Simulation summary

compound & space group & system & method & remark & isotropic ²⁹Si hyperfine coupling a [MHz] & axial ²⁹Si hyperfine coupling b (A∥ = a + 2b) [MHz] \\
\hline
diamond cubic silicon & Fd-3m, no. 227 & germanium–chromium complex (Ge_Si–Cr_i), charge +1, spin 5/2, about C2v symmetry, nucleus: Si with 4 Si at 2.35 to 2.36 Å, 4.53 Å from the atom with the most spin, mean of 4 alike & PBEsol on HSE06 geometries & the isotropic part lacks core polarization & -3.34 & -0.18 \\
beta-silicon carbide & - & nitrogen–vacancy complex (N_C–V_Si), 3C polytype, charge 0, spin 3/2, about C3v symmetry, nucleus: Si with 4 C at 1.88 to 1.89 Å, 4.61 Å from the atom with the most spin, mean of 6 alike & PBEsol on HSE06 geometries & a state with opposed spins is lower; not HSE06's ground state; the isotropic part lacks core polarization & -2.05 & -0.44 \\